Hf on Mo's site beside a vacancy of Se in free-standing monolayer 2H-MoSe2 was studied in r2SCAN+rVV10 (remark: a lower bound, as the guest's own compounds aren't counted; not checked against measurements), where its formation energy when neutral (Mo-rich, with Hf from hcp Hf) equals 1.02 eV and its formation energy when neutral (Se-rich, with Hf from hcp Hf) equals 0.00 eV.
A B_{Si} center in beta-trisilicon tetranitride [P6_3/m] (defect charge -1, Cs point symmetry) was studied in RPBE at r2SCAN's lattice, where its mean distance from B to 4 N neighbours (for the defect's B) equals 1.611 Å.
A surface Ti atom (bonded to 5 N, and to As of the adsorbate; 0.1 Å below the adsorbate-free surface's top heavy atom) beside intact adsorbed AsH3 on bare TiN(100) (coverage 0.86 per nm²) was studied in RPBE ΔSCF on r2SCAN+rVV10 geometries (remark: its lab check passed, but had no case like this), where its core-level Ti 2p3/2 binding-energy shift (relative to the substrate's own line) equals 0.01 eV.
the La monovacancy on C15 Al2La(100) with La termination (lowest-energy termination, no surface reconstruction) was studied in RPBE (remark: the same calculation in r2SCAN missed its lab check on pure metals' adatoms; uses lower magnetic states in which it wasn't relaxed; this ideal face wouldn't be stable in equilibrium), where its migration barrier (along the faster of two perpendicular surface axes) equals 1.93 eV and its migration barrier (along the slower of two perpendicular surface axes) equals 1.86 eV.
Within PBEsol + non-self-consistent spin-orbit coupling on rescaled r2SCAN geometries, a free-standing 0.67 nm thick (111) film of Ir [Fm-3m] (3 atomic layers, with 7.8 H atoms/nm² adsorbed in an ordered layer on the top face, 300 K, current along [1-21]) (remark: not checked against measurements) is found to have a ballistic conductance per width of 13.0 G₀/nm, a ballistic conductance per cross-sectional area of 1.52 ×10¹⁵ S/m², a ratio to the bulk's ballistic conductance per area of 0.793, a ratio to the bulk's conductivity (at the same constant relaxation time) of 0.565 and a ratio to the clean film's ballistic conductance (along the same crystal direction) of 0.769.
the 180° (010) wall between ferroelectric domains of Pca21 orthorhombic ZrO2 (tetragonal pattern unchanged across the wall, polar layers lined up, nonpolar axes a and b strained by -1.5% and 0%, respectively) was studied in GGA-PBEsol (remark: not checked against measurements), where its change in polarization across the wall (with oxygen staying in its cation tetrahedron) equals 113.1 μC/cm².
Within r2SCAN-D4/SMD//B3LYP-D4, Si–O bond cleavage in Si(OH)F2-OSiH3 (SiO2 cluster model) by acetic acid in aqueous solution (extra explicit waters: 3, etchant: 1 M, mechanism: associative) (remark: this method missed its lab check) is found to have a Gibbs energy barrier at 25 °C (largest rise from the reactants or any minimum reached first) of 71.4 kJ/mol and a log10 of the Eyring rate per bond in s⁻¹ (25 °C, 1 mol/L of etchant) of 0.3.
A Sb_{N} center in GaN (gallium mononitride) (charge +2, spin 1, about C1 symmetry, nucleus: N with 4 Ga at 1.91 to 1.98 Å, 3.16 Å from the atom with the most spin) was studied in r2SCAN on HSE06 geometries (remark: the ground state is unsure; in a test radical the isotropic part was over 25% off the all-electron value), where its isotropic ¹⁴N hyperfine coupling a equals 7.62 MHz and its axial ¹⁴N hyperfine coupling b (A∥ = a + 2b) equals 2.84 MHz.
Within GGA-PBEsol, a H_{i} center in ZnSe (zinc monoselenide) (minimum-energy geometry along the jump path) (remark: not checked against measurements) is found to have a relaxation volume (charge +1, Fermi level at the valence band top) of 14.9 Å³ and a relaxation volume (charge +1, Fermi level at the conduction band bottom) of 24.7 Å³.
the (30-34)[1-210] STGB in hcp Os was studied in r²SCAN, where its shortest Os-Os distance equals 2.34 Å.
Within transition-state theory on HSE06-D3(BJ)//r2SCAN+rVV10, the reaction O-H* + Ru(dmbd)(CO)3 → O-Ru(CO)3(dmbd·H)* (Ru(dmbd)(CO)3 = tricarbonyl(2,3-dimethylbutadiene)ruthenium) at a full inhibitor layer of bis(dimethylamino)dimethylsilane (bound by SiMe2(NMe2)2 + H* → SiC4H12N* + C2H7N; 0.7 per nm²) on SiOCH, modeled as methylated amorphous SiO2 with 2.8 Si-CH3 and 1.4 OH per nm² (cell footprint 1.45 nm², gas pressure set to 10 Pa) (remark: not checked against measurements; one patch of a glass that a learned potential made; the slab may have a lower form; with estimated vibrations) is found to have a log10 of the rate constant of the reaction from the adsorbed state in s⁻¹ (250 °C) of -19.3.
the aqueous reaction CH3C(O)OOH + SiH(GeH3)3 → CH3COOH + Si(OH)(GeH3)3 (undissociated molecules at 1 mol/L in pure water, no explicit solvent) was studied in r2SCAN-D4/SMD//B3LYP-D4 (remark: checked against only a few measurements), where its Gibbs energy of reaction at 25 °C equals -386.9 kJ/mol.